{"formula": "Ni_i in amorphous MgSiO3", "case": "charge +3 e, most stable site in each amorphous cell, cell-averaged", "xc": "DFT (r2SCAN)", "remark": "a learned potential made the glass; charge or spin leaves the guest in some cells", "Bader charge on the Ni atom [e]": 1.36, "net magnetic moment (spin) [Bohr magnetons]": 1}
{"formula": "Ni_i in amorphous Al2SiO5", "case": "charge state q = 0, arithmetic mean over cells", "xc": "DFT (r2SCAN)", "remark": "a learned potential made the glass", "Bader net charge q_B of Ni at the top of the migration barrier [e]": 0.12, "M_tot (migration transition state) [Bohr magnetons]": 0.0, "distance between Ni and the closest neighboring atom in the activated state of migration [Å]": 1.90, "glass strain energy at the top of the migration barrier [eV]": 1.10}